Simulation summary

1. zirconium boride (P6/mmm, #191), interstitial palladium (Pd_i) diffusion: r²SCAN m_Pd, lowest-energy state 0 Bohr magnetons, defect-induced volume change upon relaxation, lowest-energy state 27.7 Å^3, minimum Pd-B distance in the ground state 2.07 Å, minimum Pd-Zr distance in the ground state 2.66 Å